First-principles data

| Compound | Space group | Theory | Surface formation energy [J m⁻²] |
|---|---|---|---|
| (100) tetragonal ordered Zr₀.₅Ti₀.₅Zn surface | P4/mmm, #123 | DFT (r2SCAN) | 2.1 |
| (001) tetragonal ZrOTe surface | P4/nmm, #129 | r2SCAN+D4 | 0.1 |